DFT results

bare Mo(110) surface, N atom (bonded to 2 H and C, and to Mo of the surface) of intact adsorbed MeNH2, coverage 0.89 per nm²; RPBE ΔSCF on r2SCAN+rVV10 geometries (remark: its lab check passed, but had no case like this); N 1s core-level binding energy (CLBE, Fermi-level reference, aligned to one measured peak) 400.01 eV
homogeneous gas-phase protolytic reaction between WO(OH)2F2 and H2O producing WO(OH)3F and HF; PBE0-D3(BJ)//ωB97X-D3(BJ) (remark: the same calculation in ωB97M-V missed its lab check on activation energies; the saddle lies below the separated products); enthalpy barrier at 298 K with respect to the free reactants on the singlet potential energy surface -3.2 kJ/mol
hydroxyl-covered monoclinic ZrO2(001) with a bridging OH density of 7.5 × 10¹⁴ cm⁻², C atom (in C9H17N2Zr; bonded to 3 H and N; C-N 1.47 Å; one of 2 alike) of the adsorbed product of the step O-H* + ZrCp(NMe2)3 → O-Zr(C5H5)(NMe2)2* + HNMe2, coverage 0.93 per nm²; PBEsol ΔSCF on r2SCAN+rVV10 geometries (remark: its lab check passed, but had no case like this; the product may have lower forms); E_B(C 1s) (adsorbate-free surface E_vac = 0, calibrated to one experimental line) 290.34 eV
a-Ga2O3, reaction Ga-O + H2 → Ga-H + H-O of one molecule with one Ga-O bond, lowest found in a search over such bonds; r2SCAN+rVV10 (remark: barely checked against measurements; a learned potential made the glass; probably about 0.2 eV too low, to judge by coupled cluster on molecules; the search is unsure in glasses with a metal; reducing the cations instead may be far more favourable; includes a lasting rearrangement of the glass); ΔE‡ (relative to the separated gas molecule and glass) 0.39 eV
a-GaZnO (Ga:Zn = 1:2), Ga atom (with a share of the trapped electrons; neighbours O at 1.90, 1.93, 2.16 and 2.19 Å; nearest metal Zn at 2.78 Å; 1.78 Å from the defect) at an O vacancy with one H 2.4 Å away (charge -1; as H on metal; the missing O was bonded to 1 Ga and 3 Zn; the metals nearest to the vacant site are Zn at 1.6 Å, Ga at 1.8 Å, Zn at 2.0 Å, Zn at 2.5 Å and Zn at 3.5 Å); r2SCAN meta-GGA (remark: a learned potential made the glass; metals trap two of the electrons, and in HSE06 such forms are almost never as stable as charge +1); s-electron gain inside the atomic sphere vs. the same atom with no defect 0.09
diamond cubic Si in Fd-3m, Al on Si's site next to Al on Si's site, net spin 0 μB at charge 0 and 1 μB at charge -1; DD-r2SCAN (remark: such values missed their lab check); 0 K emission peak width (FWHM) for capture of a CBM electron by the 0 charge state 0.22 eV; luminescence band width at 0 K for capture of a hole by the defect with charge -1 0.14 eV
LiNbO3-type LiTaO3, Bi substituting for Li (Bi(Li)); HSE06 hybrid DFT (remark: this charge state isn't settled); Bi–O nearest-neighbour bond length for charge +4 2.04 Å; Δr(Bi) from the lattice site, q = +4 0.04 Å; Bi–O nearest-neighbour bond length for charge +2 2.23 Å; Δr(Bi) from the lattice site, q = +2 0.29 Å
W_Hf near the a-HfO2/a-SiO2 interface, 0.3 Å into the amorphous HfO2 from interface 2, at a site bonded to 7 O; HSE06 hybrid DFT (remark: one site in one model; this method missed its lab check; includes rebonding); E − E_V of amorphous HfO2 for the vertical 0 → -1 transition 5.87 eV; relaxation energy after the vertical transition from charge 0 to -1 1.80 eV; E − E_V of amorphous HfO2 for the vertical -1 → 0 transition 2.44 eV; relaxation energy after the vertical transition from charge -1 to 0 1.63 eV; ΔQ (0/-1) 19.8 amu^½ Å
sphalerite (ZnS), Ge substituting for Zn (Ge(Zn)), net spin 1 μB at charge +1 and 0 μB at charge 0; HISS (remark: such values missed their lab check); vertical photoluminescence energy for electron capture at charge +1 1.19 eV; Franck-Condon photoionization energy for electron release from charge 0 2.60 eV; vertical photoluminescence energy for hole capture at charge 0 1.32 eV; optical ionization energy (vertical) for hole detrapping from charge +1 2.73 eV
clean rutile SnO2 (110) surface, ordered monolayer of the phosphonic acid C6H2F5O3P (R-PO(OH)2 → RPO3H* + H*, R = pentafluorophenyl, H* on a surface anion), 1.86 molecules per nm², 2 per cell; BEEF-vdW on rev-vdW-DF2 geometries (remark: this kind of calculation missed its lab check; sensitive to the slab's thickness; such changes were mostly too negative; protons moved, so the layer isn't quite the equation's product); surface-dipole contribution to the work function change on coating (vacuum-level step, no band bending) 0.06 eV
amorphous indium gallium zinc oxide with an atomic ratio of In:Ga:Zn = 1:1:4, Zn atom (bonded to 4 O at 1.93 to 2.05 Å), defect-free, quenched sample 5; r2SCAN with semicore states (remark: such values missed their lab check; a learned potential made the glass); C_Q (e²qQ/h) of ⁶⁷Zn 26.1 MHz
diffusion of the pair of substitutional Sb and a vacancy on Si sites along the Σ11 (113)[1-10] symmetric tilt grain boundary in fluorite CoSi2; RPBE (remark: not checked against measurements); segregation energy relative to the same defect in bulk CoSi2 (negative = favourable) -2.18 eV
a-GaZnO (Ga:Zn = 2:1), H atom (of a hydroxyl; nearest O at 1.008 and 1.56 Å; its O has Ga at 1.92 Å (which has 4 O), Zn at 2.05 Å (3 O), Zn at 2.28 Å (5 O)) at interstitial H (charge -1; as a hydroxyl; nearest metals Ga at 2.3 Å, Zn at 2.4 Å, Ga at 2.5 Å, Ga at 2.5 Å and Zn at 2.7 Å); LAK on r2SCAN geometries (remark: such values missed their lab check, which had only other elements; a learned potential made the glass; metals trap two of the electrons; includes a lasting rearrangement of the glass); ²H QCC (C_Q) 0.167 MHz; quadrupolar asymmetry parameter η_Q 0.13
4H-SiC, defect pair of a N interstitial and Ti substituting for Si (N(i)–Ti(Si)), 4H polytype, charge 0, Cs symmetry, local vibrational mode: the highest of 2, mainly a stretch of C-N; PBEsol at r2SCAN's lattice; harmonic vibrational frequency 1394 cm-1
pristine MgO(100), N atom (bonded to C and W, and to Mg of the surface) of intact adsorbed W(NtBu)2(NMe2)2, coverage 0.57 per nm²; r2SCAN+rVV10; interatomic distance between bonded N and C atoms 1.47 Å; interatomic distance between bonded N and W atoms 1.79 Å; N–Mg bond length to the surface 2.45 Å; z coordinate relative to the highest non-hydrogen atom of the slab without adsorbate 2.6 Å
α-Al2O3 in R-3c, defect pair of a Cu interstitial and Zn substituting for Al (Cu(i)–Zn(Al)), charge +1, spin 1/2, about C1 symmetry, nucleus: Cu with 6 O at 1.95 to 2.09 Å, 1 Zn at 2.18 Å and 1 Al at 2.28 Å, part of the defect and with the most spin; HSE06 hybrid DFT (remark: transition-metal guests' couplings missed their lab check; much of the isotropic part may be the PAW potential's error; the orbital term is left out, and may be large); copper-63 hyperfine interaction along the principal axis of weakest coupling 44.7 MHz; ⁶³Cu hyperfine A-tensor eigenvalue with the second-largest absolute value -61.8 MHz; ⁶³Cu hyperfine A-tensor eigenvalue with the largest absolute value -840 MHz; core-shell contribution to the ⁶³Cu isotropic HFCC -215 MHz
m-HfO2, defect pair of Ta substituting for Hf and Sr substituting for Hf (Ta(Hf)–Sr(Hf)), charge 0, spin 1/2, about C1 symmetry, nucleus: Hf with 7 O at 1.97 to 2.41 Å, 2.09 Å from the atom with the most spin; PBEsol on HSE06 geometries; atomic spin population (Voronoi partitioning) -0.009 electrons
Si2Cl6* → SiCl2SiCl3* + Cl* on Ni/Si-terminated NiSi(111) with 1.9 Me-amd per nm², 1.54 nm² cell, Me-amd: N,N'-dimethylacetamidinate; RPBE//rev-vdW-DF2 (remark: the search may have missed a lower arrangement of the layer; the reactant is unbound in this method, so this means little); activation barrier relative to the adsorbed reactant 0.88 eV
defect complex of an oxygen vacancy and an added sulfur atom near the a-Al2O3/a-SiO2 heterointerface, 0.6 Å into the amorphous Al2O3 from interface 1; HISS (remark: one site in one model; a lower structure may be missing; not checked against measurements); passivation ΔE (exothermic negative) for atom exchange with orthorhombic S8, Fermi level at mid-gap in amorphous Al2O3 -1.32 eV; passivation energy by reaction with H2S and release of H2, negative if exothermic, Fermi level at midgap of amorphous Al2O3 -0.82 eV
a-GaZnO (Ga:Zn = 5:1), O atom (bonded to 2 Ga and 1 Zn; 3.37 Å from the defect) at interstitial H (charge +1; as a hydroxyl; nearest metals Ga at 2.4 Å, Ga at 2.4 Å, Ga at 2.8 Å, Zn at 2.9 Å and Ga at 3.0 Å); HSE06 on r2SCAN geometries (remark: such values missed their lab check; a learned potential made the glass); oxygen-17 quadrupolar coupling C_Q 5.41 MHz
gas-phase dissociative ionization e⁻ + Sb(tBu)Cl2 → Sb(tBu)Cl + Cl⁺ + 2 e⁻; B2GP-PLYP-D3(BJ)//ωB97X-D3(BJ) (remark: not checked against measurements); thermochemical onset at 0 K 16.35 eV
zinc-blende CdTe in F-43m, Ag on Cd's site, net spin 1 μB at charge 0 and 0 μB at charge -1; HISS (remark: such values missed their lab check); effective vibrational quantum ħΩ at charge 0 along the generalized coordinate Q between charge states 0 and -1 7 meV; structural relaxation energy of the q = -1 state from the atomic positions of the q = 0 state 0.11 eV; S (q = -1, from the q = 0 geometry) 8.9; effective vibrational quantum ħΩ at charge -1 along the generalized coordinate Q between charge states 0 and -1 9 meV; 0 K emission peak width (FWHM) for capture of a CBM electron by the 0 charge state 0.09 eV
bare Cu(111) surface, Bi atom (bonded to 3 Cu of the surface) of reacted BiCl3 (split into Bi (on Cu) and 3 × Cl (on Cu)), coverage 1.14 per nm²; r2SCAN+rVV10 (remark: other products may be lower); Bi–Cu bond length to the surface 2.59 Å; z coordinate relative to the highest non-hydrogen atom of the slab without adsorbate 2.1 Å
bixbyite In2O3 in Ia-3, interstitial C, charge +4, no free-carrier scattering, 1e20 defects/cm³; HSE06 (partly with r2SCAN force constants) + T-matrix and Boltzmann transport (remark: the same calculation in r2SCAN missed its lab check on dopants that give free carriers; the defect's scattering is probably a little low); κ_L (300 K, massless defect, IFC perturbation only) 8.26 W/m·K
Rh in Fm-3m, A step (close-packed, with a square microfacet) on the (111) surface, unreconstructed, one layer high; r2SCAN+rVV10 on rescaled PBEsol geometries (remark: not checked against measurements; run without spin, though a magnetic state lies lower; not resolved from the numerical error); step-step interaction coefficient A (energy per unit length A/w², terrace width w) 128 meV Å
interstitial B at the coincidence interface of Pnma NiSi(010) with Ta-terminated WC-type TaN(0001), one solute atom per 1.42 nm², matched at 5:19 surface cells, rotated by 7.4°, TaN strained by 3.5% and -3%; r2SCAN meta-GGA (remark: this method missed its lab check; an idealized interface, with no sites tried inside the TaN; the host has moments that may be an artifact; the conductor would break within itself first); Rice-Wang change in cleavage work per impurity atom (negative when embrittling), impurity left on the TaN side of the cleaved interface -0.09 eV; change in ideal work of separation per unit area on solute segregation, solute remaining on the TaN surface -0.01 J m⁻²
CdS:In (wurtzite, P63mc) with In_Cd on 6.25% of the Cd sublattice, 1.2×10²¹ cm⁻³, periodic array of neutral dopants, at the undoped r2SCAN+rVV10 lattice, no spin-orbit coupling; HSE06 on r2SCAN geometries (remark: not checked against measurements; one dopant per cell can't show mixed charge states); free-electron-to-donor ratio n/N_D 1
amorphous phase of InGaZnO4 (270 K/ps quench), O atom (neighbours Zn at 1.97 Å (which has 4 O), In at 2.18 Å (6 O), In at 2.21 Å (5 O), In at 2.27 Å (4 O); 2.56 Å from the defect) at an O vacancy with one H 3.7 Å away (charge 0; as H on metal; the missing O was bonded to 2 In and 1 Ga; the metals nearest to the vacant site are In at 2.0 Å, Zn at 2.2 Å, Zn at 2.6 Å, Zn at 2.7 Å and Ga at 2.9 Å); r2SCAN meta-GGA (remark: not checked against measurements; a learned potential made the glass; it may ionize in a larger cell); Fermi contact coupling A_iso of ¹⁷O -138 MHz; smallest-magnitude principal value of the ¹⁷O hyperfine tensor -124 MHz; intermediate-magnitude ¹⁷O A-tensor principal component -125 MHz; ¹⁷O hyperfine tensor eigenvalue of greatest magnitude -166 MHz
cubic Ni3 Si1 in Pm-3m, vacancy-mediated migration of Pd, on Ni's site, paired with a vacancy of Ni; RPBE on r2SCAN geometries (remark: not checked against measurements; an upper bound; activation energies built on it missed their lab check); barrier to long-range 3D migration 1.07 eV; maximum saddle-point energy of the dopant-moving jumps, with the lowest dopant–vacancy pair as zero 0.70 eV
cluster of 3 zinc atoms on the ruthenium (0001) surface with a quarter monolayer of oxygen ordered (2×2) in hcp hollow sites, unreacted with the surface; r2SCAN+rVV10 (remark: this method missed its lab check; the slab's magnetism may be an artefact); energy of the non-flat (heaped or upright) geometry referenced to the flat-lying geometry 2.28 eV
tetragonal PbTiO3 in P4mm, Pt on Ti's site; r2SCAN with HSE06 band edges (remark: such peaks were too low in GaN); PL band maximum ħω_max for radiative capture of a VBM hole in charge state -2 0.62 eV
Ge DB (three Ge back bonds) with the DB atom replaced by N near the GeO2/Ge(001) interface, 1.5 Å into the Ge from interface 2; TASK (remark: one site in one model; shallow levels aren't counted); equilibrium trap charge state with E_F at E_v of Ge 0.00 e; equilibrium charge state at E_F = E_C in Ge -1 e